transition-state theory on HSE06-D3(BJ)//r²SCAN+rVV10 gives the reaction Ru(PhEt)(Et-chd·H)* + H2 → RuH(PhEt)* + Et-chd·H2 on amorphous HfO2 with 6.7 OH per nm², carrying the product of O-H* + Ru(PhEt)(Et-chd) → O-Ru(PhEt)(Et-chd·H)* (1.19 nm² cell, gas at 10 Pa) (remark: not checked against measurements; a lower path may exist; one patch of a glass that a learned potential made; the precursor's own reaction is doubtful; the saddle may be that of another motion) a log10 of the site-normalised net rate (s⁻¹) at 150 °C, parallel reactions not considered of -7.4, a log10 of the site-normalised net rate (s⁻¹) at 250 °C, parallel reactions not considered of -5.3, a log10 of the site-normalised net rate (s⁻¹) at 350 °C, parallel reactions not considered of -3.8 and a log10 of the site-normalised net rate (s⁻¹) at 450 °C, parallel reactions not considered of -2.8.

transition-state theory on r²SCAN+rVV10 gives the reaction Ru(EtCp)(NC4H4) → Ru(EtCp)* + NC4H4* (Ru(EtCp)(NC4H4) = (ethylcyclopentadienyl)(pyrrolyl)ruthenium) on TiN(100) (clean surface) (1.16 nm² surface unit cell, gas-phase pressure of 10 Pa) (remark: this method missed its lab check on sticking probabilities; a higher saddle may lie on the way; a lower, reacted state exists; an approximate top, which may be no true saddle; with estimated vibrations) a log10 of the site-normalised net rate (s⁻¹) at 150 °C, parallel reactions not considered of 0.1, a log10 of the site-normalised net rate (s⁻¹) at 250 °C, parallel reactions not considered of 2.6, a log10 of the site-normalised net rate (s⁻¹) at 350 °C, parallel reactions not considered of 2.8 and a log10 of the site-normalised net rate (s⁻¹) at 450 °C, parallel reactions not considered of 2.3.